Calculations on substitutional I at the Mo site 3.1 Å below the Si-terminated (112) surface of tetragonal MoSi2 with rev-vdW-DF2 (remark: this method missed its lab check on pure metals; metastable, as a structure with a displaced host atom lies over 1 eV lower; reference state: metastable, as a structure with a displaced host atom lies lower) yield a segregation energy (from the like site 5.0 Å deep, negative if this site is favored) of -0.97 eV. With HSE06 on r2SCAN geometries (VASP), we obtain for interstitial lithium at a (110) antiphase domain boundary in cubic gallium monoarsenide (GaAs) (F-43m) (with an in-plane translation away from the ideal structure, q = +1) (remark: not checked against measurements) a segregation energy (on the lowest site in the fault, negative if bound) of 0.045 eV and a segregation energy (on the lowest site near the fault, negative if bound) of -0.013 eV. Calculations on substitutional Al on the Ga site at the (10-10) IDB* in hexagonal gallium mononitride (GaN) (P63mc) (q = 0) with r2SCAN meta-GGA (remark: not checked against measurements) yield a segregation energy (on the site nearest the fault plane, negative if bound) of -0.037 eV and a segregation energy (on the lowest site near the fault, negative if bound) of -0.058 eV. With r2SCAN (VASP), we obtain for Te on Al's site at the coherent twin boundary on (111) in Al (Fm-3m) (remark: not checked against measurements) a segregation energy (on the site nearest the fault plane, negative if bound) of -0.129 eV. With RPBE on r2SCAN geometries, we obtain for lithium on a tungsten site at a coherent twin boundary (CTB) on (112) in cubic wolfram (W) (Im-3m) (remark: not checked against measurements; the reference site may not be converged) a segregation energy (on the site nearest the fault plane, negative if bound) of 0.225 eV and a segregation energy (on the lowest site near the fault, negative if bound) of -0.200 eV. Calculations on Sn in place of one Co atom 0.9 Å below the Co/Si-terminated CoSi(100) surface (Sn relaxes off the site) with rev-vdW-DF2 (remark: this method missed its lab check on pure metals) yield a segregation energy (from the like site 4.3 Å deep, negative if this site is favored) of -4.35 eV. With RPBE on r2SCAN geometries, we obtain for N interstitial at the (112) coherent twin boundary in cubic elemental tantalum (Ta) (Im-3m) (after a lateral shift from the ideal structure) (remark: not checked against measurements; may be too low, as whole planes slid; may not be converged with the cell's size) a segregation energy (on the lowest site in the fault, negative if bound) of -0.524 eV. With PBEsol on rescaled r2SCAN geometries (VASP), we obtain for P substituting for Si at the (0001) triple Shockley-type stacking fault, (5,3) in Zhdanov notation, in hexagonal carborundum (SiC) (P63mc) (4H polytype, Zhdanov notation read towards the Si face, charge state +1) (remark: not checked against measurements; uncertain by about 0.01 eV from the potential step across the fault) a segregation energy (on the site nearest the fault plane, negative if bound, from the bulk's cubic site, from the side of the polar fault on which the guest's energy is lower) of 0.162 eV and a segregation energy (on the lowest site near the fault, negative if bound, from the bulk's cubic site, from the side of the polar fault on which the guest's energy is lower) of 0.096 eV. With HSE06 on r2SCAN geometries (VASP), we obtain for Ni interstitial at the (111) coherent twin boundary in cubic germanium (Ge) (Fd-3m) (q = 0) (remark: not checked against measurements) a segregation energy (on the lowest site in the fault, negative if bound) of -0.118 eV. Calculations on Pd on Sc's site at the coherent twin boundary on (111) in Al3Sc (Pm-3m) (a mirror twin) with RPBE on rescaled r2SCAN geometries (VASP) (remark: not checked against measurements; the reference site may not be converged; a lower structure may be missing) yield a segregation energy (on the site nearest the fault plane, negative if bound) of -0.054 eV and a segregation energy (on the lowest site near the fault, negative if bound) of -0.202 eV. With BEEF-vdW on rescaled rev-vdW-DF2 geometries, we obtain for N in place of one Ti atom 2.2 Å below the TiN(100) surface (optimized geometry has N off its nominal site) (remark: the same calculation in rev-vdW-DF2 missed its lab check on pure metals; reference state: run without spin, though it may be magnetic) a segregation energy (from the like site 4.2 Å deep, negative if this site is favored) of -2.46 eV. Calculations on Ag replacing Re at the I2 fault, (0001) plane, in hexagonal rhenium (Re) (P63/mmc) with r2SCAN meta-GGA (remark: not checked against measurements) yield a segregation energy (on the site nearest the fault plane, negative if bound) of 0.112 eV and a segregation energy (on the lowest site near the fault, negative if bound) of 0.023 eV. Calculations on Zn replacing In at the I2 fault, (0001) plane, in hexagonal indium mononitride (InN) (P63mc) (q = -1) with PBEsol on r2SCAN geometries (remark: not checked against measurements) yield a segregation energy (on the site nearest the fault plane, negative if bound, from the side of the polar fault on which the guest's energy is lower) of 0.083 eV and a segregation energy (on the lowest site near the fault, negative if bound, from the side of the polar fault on which the guest's energy is lower) of 0.003 eV. Calculations on Sc substituting for Al at the (110) antiphase boundary in cubic ruthenium monoaluminide (RuAl) (Pm-3m) (shift vector 1/2[1-11], laterally offset from the ideal fault structure) with r2SCAN meta-GGA (remark: not checked against measurements) yield a segregation energy (on the site nearest the fault plane, negative if bound) of -0.366 eV. With r2SCAN meta-GGA, we obtain for Hf_Ru at the unstable stacking fault along the 1/3[-12-10] slip path on (10-10) in hexagonal elemental ruthenium (Ru) (P63/mmc) (remark: not checked against measurements; the reference site may not be converged) a segregation energy (on the site nearest the fault plane, negative if bound) of -0.897 eV. With r2SCAN meta-GGA, we obtain for As_Nb at the unstable stacking fault along the 1/2[1-11] slip path on (110) in cubic columbium (Nb) (Im-3m) (remark: not checked against measurements) a segregation energy (on the site nearest the fault plane, negative if bound) of -0.299 eV and a change in the fault energy per 1% of sites (estimated for a dilute random solution) of -2.8 mJ/m². With PBEsol on r2SCAN geometries, we obtain for Se replacing O at the I2 fault, (0001) plane, in hexagonal zinc monoxide (ZnO) (P63mc) (q = 0) (remark: not checked against measurements) a segregation energy (on the site nearest the fault plane, negative if bound) of -0.099 eV. Calculations on Cd_Mo at the unstable stacking fault along the 1/2[11-1] slip path on (112) in cubic molybdenum (Mo) (Im-3m) with RPBE on r2SCAN geometries (remark: not checked against measurements) yield a segregation energy (on the site nearest the fault plane, negative if bound) of -0.789 eV. With PBEsol on r2SCAN geometries, we obtain for interstitial N at the intrinsic stacking fault on (111) in Ir (Fm-3m) (remark: not checked against measurements) a segregation energy (on the lowest site in the fault, negative if bound) of -0.065 eV. Calculations on substitutional Ge on the Si site at the (111) intrinsic stacking fault in cubic elemental silicon (Si) (Fd-3m) (q = 0) with HSE06 on r2SCAN geometries (VASP) (remark: not checked against measurements) yield a segregation energy (on the site nearest the fault plane, negative if bound) of -0.010 eV and a segregation energy (on the lowest site near the fault, negative if bound) of -0.012 eV. With r2SCAN meta-GGA, we obtain for Sb on Cu's site at the coherent twin boundary on (111) in Cu (Fm-3m) (remark: not checked against measurements) a segregation energy (on the site nearest the fault plane, negative if bound) of -0.078 eV. Calculations on lithium on a zinc site at a coherent twin boundary (CTB) on (111) in cubic zinc monoselenide (ZnSe) (F-43m) (twinned by rotation, not reflection, net charge -1) with HSE06 on r2SCAN geometries (remark: not checked against measurements) yield a segregation energy (on the site nearest the fault plane, negative if bound, from the side of the polar fault on which the guest's energy is lower) of -0.001 eV. Calculations on C_N at the (11-20) prismatic stacking fault in hexagonal aluminium nitride (AlN) (P63mc) (1/2[1-101] shift, net charge -1 in units of the elementary charge) with HSE06 on r2SCAN geometries (remark: not checked against measurements) yield a segregation energy (on the site nearest the fault plane, negative if bound) of 0.075 eV and a segregation energy (on the lowest site near the fault, negative if bound) of -0.004 eV. Calculations on Al_Si at the (110) stacking fault in tetragonal tungsten silicide (WSi2) (I4/mmm) (fault vector 1/4[1-11]) with PBEsol on r2SCAN geometries (remark: not checked against measurements) yield a segregation energy (on the site nearest the fault plane, negative if bound) of -0.171 eV.